Calculated properties

Task: estimate the r²SCAN+rVV10//rev-vdW-DF2 result for the reaction ScCp3* → ScCp2* + (Cp)* on Al/Sc-terminated Al3Sc(111) precovered with 6.9 H per nm² (2.03 nm² cell) (remark: the same calculation in rev-vdW-DF2 missed its lab check on clean surfaces' barriers; the surface itself rearranges; the search may have missed a lower arrangement of the layer; any barrier to entering the layer is left out; only an estimate, as no saddle converged).
Answer: energy of the transition state relative to the gas-phase reactant -0.65 eV

Task: estimate the r²SCAN+rVV10 result for a loss peak (mostly the O-H stretch of weakly hydrogen-bonded OH bonded to Si; the higher in wavenumber of 2 such) in the infrared difference spectrum (after less before, reacting groups only, field normal to the surface, 20 cm-1 line width) of the step O-H* + Ru(EtCp)(dmpd) → O-Ru(EtCp)* + Hdmpd (dmpd = 2,4-dimethylpentadienyl) on α-cristobalite SiO2(101) with 4.9 single silanols per nm² (1.6 nm² cell) (remark: such values missed their lab check in r2SCAN+rVV10; the product may have lower forms).
Answer: harmonic wavenumber 3772 cm-1

Q: What does rev-vdW-DF2 give for the band of the bend of OH bonded to Hf and In (the higher in wavenumber of 2 such; one mode per cell) at the reacting site after the step O-H* + InMe3 → O-InMe2* + CH4 on hydroxylated (-111)-oriented monoclinic HfO2 surface with 2.3 × 10¹⁴ terminal and 2.3 × 10¹⁴ bridging OH per cm² (1.3 nm² cell) (remark: not checked against measurements; the product may have lower forms)?
A: The infrared intensity (per cell, field normal to the surface) is 45 km/mol.

Q: What does r²SCAN+rVV10 give for the reaction Hf-O + NH3 → Hf-NH2 + H-O of one molecule with one Hf-O bond in amorphous La2Hf2O7 (at one 2.02 Å bond picked as typical, with the attacked Hf bonded to 6 O, and the leaving O to 2 Hf and 1 La at angles of 104° and 138° to the bond) (remark: this method missed its lab check on reaction energies; a learned potential made the glass; other bonds change too; the search is unsure in glasses with a metal; the attacked bond doesn't fully break)?
A: The reaction energy (from the free gas and the empty glass, negative if favourable) is 1.77 eV.